Compound, Space group, Theory, Result
Fe4PdRh, P3m1, r2SCAN, density 9.16 g/cm³; energy above competing phases 69 meV/atom; cohesive energy 4.78 eV/atom; states at Fermi level 0.93 per eV per atom
SnZn2Zr2, P-62m, r2SCAN, magnetic moment 0.00 μB/atom